Calculated properties

| Crystal | Symmetry | Case | Method | Remark | Result |
|---|---|---|---|---|---|
| O vacancy with added H near the amorphous Al<sub>2</sub>O<sub>3</sub>/amorphous SiO<sub>2</sub> interface | - | 2.6 Å deep in a-Al<sub>2</sub>O<sub>3</sub>, measured from interface 1 | hybrid DFT (HSE06) | one site in one model; a metastable level; the glass itself may hold the carrier; the passivant doesn't stay bonded at the defect; this method missed its lab check | thermodynamic transition level ε(+2/+1) relative to the valence band maximum of amorphous Al<sub>2</sub>O<sub>3</sub> 0.90 eV |
| SiBr2 adsorbed on Mo/Si-terminated tetragonal MoSi2(110) | - | - | detailed balance with unit sticking on r2SCAN+rVV10//rev-vdW-DF2 | the same calculation in rev-vdW-DF2 missed its lab check on binding energies; some starts fell apart, so it may be short-lived | desorption rate constant at 200 °C, log10(k/s⁻¹) -16.1; desorption rate constant at 300 °C, log10(k/s⁻¹) -10.4; desorption rate constant at 400 °C, log10(k/s⁻¹) -6.4 |
| Co substituting for Si at the Σ11 (113)[1-10] symmetric tilt grain boundary in fluorite NiSi2 | - | one solute atom per 0.72 nm² | DFT (r2SCAN) | not checked against measurements | minimum segregation energy over all sites, relative to a substitutional site in bulk NiSi<sub>2</sub> (negative if bound) -0.36 eV |
| amorphous 1:4:1 indium-gallium-zinc oxide | - | O atom (neighbours Ga at 1.78 Å (which has 3 O), Zn at 1.94 Å (5 O), Zn at 2.03 Å (5 O); 3.08 Å from the defect) at an O vacancy holding one H (charge 0; as H on metal; the missing O was bonded to 1 In and 2 Ga; nearest metals Ga at 1.7 Å, In at 2.2 Å, Ga at 2.9 Å, Ga at 3.2 Å and Ga at 3.6 Å) | HSE06 on r2SCAN geometries | not checked against measurements; a learned potential made the glass; it may ionize in a larger cell; this form is never the stable one in HSE06 | contact hyperfine parameter for O-17 -42.7 MHz; ¹⁷O hyperfine principal value (smallest in magnitude) -25.5 MHz; ¹⁷O hyperfine tensor eigenvalue of second-largest magnitude -25.9 MHz; largest-magnitude principal value of the ¹⁷O hyperfine tensor -76.8 MHz |
| gas-phase dissociative electron attachment e⁻ + MgPh2 → MgPh⁻ + Ph | - | - | PBE0-D3(BJ)//ωB97X-D3(BJ) | not checked against measurements | reaction threshold energy from thermochemistry at 0 K 1.79 eV |
| amorphous In-Zn oxide (In:Zn = 2:1) | - | O atom (neighbours In at 2.11 Å (which has 5 O), In at 2.15 Å (6 O), In at 2.26 Å (6 O); 2.81 Å from the defect) at an O vacancy with one H 2.5 Å away (charge -1; as H on metal; the missing O was bonded to 4 In; the metals nearest to the vacant site are In at 1.6 Å, In at 1.9 Å, In at 2.4 Å, In at 2.6 Å and Zn at 3.6 Å) | LAK on r2SCAN geometries | such values missed their lab check; a learned potential made the glass; it may ionize in a larger cell; metals trap two of the electrons, and in HSE06 such forms are almost never as stable as charge +1 | oxygen-17 quadrupolar coupling C_Q 2.79 MHz; quadrupolar asymmetry 0.24 |
| amorphous In-Ga oxide (In:Ga = 1:2) | - | In atom (with a share of the trapped electrons; neighbours O at 2.18, 2.21, 2.25 and 2.56 Å; nearest metal In at 3.06 Å; 3.71 Å from the defect) at interstitial H (charge -1; as a hydroxyl; nearest metals Ga at 2.4 Å, In at 2.8 Å, Ga at 2.9 Å, Ga at 3.1 Å and Ga at 3.4 Å) | DFT (r2SCAN) | a learned potential made the glass; metals trap two of the electrons, and in HSE06 such forms are almost never as stable as charge +1 | Δn<sub>s</sub> in the atomic sphere relative to the same atom without the defect 0.21 |
| the aqueous equilibrium [Hg(H2O)6]²⁺ + C10H12N2O8⁴⁻ ⇌ [Hg(C10H12N2O8)(H2O)]²⁻ + 5 H2O | - | ligand, in any protonation state: ethylenediaminetetraacetate | LC-ωPBE-D3(BJ)/SMD//B3LYP-D4 with no outer waters | the same calculation in ωB97M-V/SMD missed its lab check; the method's mean absolute error on like measurements is 10.4 log units | log10 of the stability constant at 25 °C 46.6 |
| amorphous In-Ga-Zn oxide (In:Ga:Zn = 4:1:1) | - | In atom (bonded to 7 O; 2.95 Å from the defect) at interstitial H (charge -1; as H on metal; nearest metals Zn at 1.6 Å, In at 1.9 Å, Ga at 2.8 Å, In at 2.9 Å and Ga at 3.0 Å) | LAK on r2SCAN geometries | such values missed their lab check, which had only other elements; a learned potential made the glass; usually not the lowest form at this charge; includes a lasting rearrangement of the glass | ¹¹⁵In NMR quadrupolar coupling parameter C_Q 236 MHz |
| substitutional Rh at the Si site 0.7 Å below the Si/Ti-terminated TiSi(210) surface | - | a > c > b | rev-vdW-DF2 | - | perpendicular height of rhodium measured from the outermost atoms of the clean surface -0.77 Å; Rh offset from the lattice site 0.12 Å; Rh–Ti nearest-neighbour distance 2.43 Å; Rh–Si nearest-neighbour distance 2.44 Å; atoms-in-molecules (AIM) charge of rhodium -1.52 e; largest shift in a host atom's position 0.09 Å |
| OH-terminated SiO<sub>2</sub>(101) (α-cristobalite, single silanols, 4.9 OH nm⁻²) | - | etch step (*O)3Si(CH3) + Cl(g) → (*O)3Si(CH2•) + HCl(g) (Cl• taking H), lateral cell size: 1.63 nm² | r2SCAN+rVV10 | this method missed its lab check on barriers; semilocal DFT tends to lower or remove radicals' barriers; the product is barely a minimum | reverse activation barrier with respect to the adsorbed final state 0.03 eV |
| wurtzite CdS | - | Sc<sub>Cd</sub> defect, μ<sub>i</sub> = μ<sub>i</sub>(pure element) for every species | rev-vdW-DF2 with HSE06 band edges | not checked against measurements | formation energy (E<sub>F</sub> = E<sub>g</sub>/2) -2.97 eV; preferred defect charge q with the electron chemical potential at mid-gap 1 e |
| Pt adatom on Mg(0001) | - | - | transition-state theory on r2SCAN+rVV10 | this method missed its lab check on barriers; the search for paths was incomplete; the adatom is metastable, as it's lower once it enters or rearranges the surface; a saddle lies slightly off the traced path; the prefactor is assumed, and may be tenfold off | k<sub>ex</sub> per path, adatom ↔ surface atom (T = 25 °C) 6.1e+08 s⁻¹; k<sub>ex</sub> per path, adatom ↔ surface atom (T = 100 °C) 4.9e+09 s⁻¹; k<sub>ex</sub> per path, adatom ↔ surface atom (T = 250 °C) 5.7e+10 s⁻¹; k<sub>ex</sub> per path, adatom ↔ surface atom (T = 400 °C) 2.4e+11 s⁻¹ |
| tetragonal (P42/nmc) ZrO2 with Ca on 6.25% of the cation sites and compensating vacancies on 3.12% of the O sites | - | clamped to the polar phase's (111) plane at 0% biaxial strain, in its own lowest orientation, one quasi-random Zr30Ca2O62 cell | DFT-PBEsol | not checked against measurements | direction-averaged optical permittivity 5.41 |
| gaseous MgCpH | - | name: (cyclopentadienyl)hydridomagnesium | G0W0@ωB97X-D3(BJ)//ωB97X-D3(BJ) | not checked against measurements | binding energy of occupied level 8 counted down from the HOMO, degenerate levels counted once 22.7 eV; binding energy of occupied level 9 counted down from the HOMO, degenerate levels counted once 27.2 eV |
| TaAl3 | I4/mmm | D022 structure, in tension along [111], other stresses relaxed | DFT (r2SCAN) | past the first instability in r2SCAN | transverse strain along [1-10] at 15% tensile strain -1.3 %; transverse strain along [1-10] at 17.5% tensile strain -1.6 %; transverse strain along [1-10] at 20% tensile strain -1.7 %; transverse strain along [1-10] at 22.5% tensile strain -1.8 %; transverse strain along [1-10] at 25% tensile strain -1.9 %; transverse strain along [1-10] at 27.5% tensile strain -1.9 % |